Computed values

With DFT-PBE, we obtain for Ti2GeO6 (C222) a softest optical mode frequency at q = 0 (negative if unstable) of -33.88 cm^-1 and a direction-averaged optical dielectric constant of 3.238.
With DFT-PBEsol, we obtain for trigonal In2Ga3AlP6 (No. 156) (remark: without LO-TO splitting) a top zone-centre optical mode of 445 cm^-1.